formula, space group, system, method, result
cubic Laves phase Ni2Ca (111), -, "top layer a half layer of Ni, then Ca", r2SCAN, outer atoms move out from slab middle (Ni) -0.33 Å
orthorhombic Ir2Ba5O10 (110), "C2221, No. 20", "top layer a half layer of Ba4O2, then O", r2SCAN, outer atoms move out from slab middle (O) 0.05 Å
rhombohedral ordered Ga1.5Al0.5O3 (01-12), "R-3, No. 148", "top layer 2 O, then GaAl, 2 O and 2 Ga", r2SCAN, outer atoms move out from slab middle (O) 0.14 Å
orthorhombic NiPt2Ge (001), "Fmmm, No. 69", "top layer a half layer of Pt, then Ge", r2SCAN, outer atoms move out from slab middle (Pt) -0.29 Å
tetragonal Ca5Ge3 (112), "I4/mcm, No. 140", "top layer a half layer of Ca, then Ca", r2SCAN, outer atoms move out from slab middle (Ca) -0.30 Å
tetragonal SnPbTe2 (100), "P4/mmm, No. 123", "top layer a half layer of SnTe, then PbTe", r²SCAN+rVV10, outer atoms move out from slab middle (Sn) -0.38 Å; outer atoms move out from slab middle (Te) 0.03 Å
rhombohedral Ga2Li3 (0001), "R-3m, No. 166", "top layer a half layer of Li, then Li and Ga", r2SCAN, outer atoms move out from slab middle (Li) -0.33 Å
monoclinic CaSr5O6 (131), "C2/m, No. 12", "top layer CaSr5O6, then CaSr5O6", r2SCAN, outer atoms move out from slab middle (O) -0.09 Å; outer atoms move out from slab middle (Sr) 0.00 Å; outer atoms move out from slab middle (Ca) -0.16 Å
monoclinic C4H3KN2O4 (001), "C2/c, No. 15", "top layer H, then CO", r²SCAN+rVV10, outer atoms move out from slab middle (H) 0.00 Å
chalcopyrite copper iron sulfide (101), -, "top layer a half layer of S, then Fe, S and Cu", r2SCAN, outer atoms move out from slab middle (S) 0.15 Å
BaLaAlTe4, P21/m, "(010) surface, ending in Te over BaLaAlTe2", r²SCAN+rVV10, outer atoms move out from slab middle (Te) -0.17 Å
cubic GaCoFe2 (110), "F-43m, No. 216", "top layer GaCoFe2, then GaCoFe2", r2SCAN, outer atoms move out from slab middle (Ga) 0.17 Å; outer atoms move out from slab middle (Co) -0.09 Å